Computed values

rhombohedral Bi1 Sc3 Te2 (space group R-3m, #166), spin-orbit: if heavy by Ziman's formula (on r2SCAN's electron-phonon coupling, with PBEsol's spin-orbit correction) -> temperature coefficient of the phonon-limited resistivity at 300 K (r2SCAN, with any spin-orbit correction) 0.362 % per K